Computed values

1. BaFeP [P4/nmm], neutral P vacancy, 24-atom cell: DFT (PBEsol) density of states N(E) averaged over approximately EF ± 0.4 eV 0.865 states/eV per atom, spin polarization P close to the Fermi level -17.07 %, total spin moment ms of the cell 4.939 Bohr magnetons, maximum spin magnetic moment on a single atom 1.497 Bohr magnetons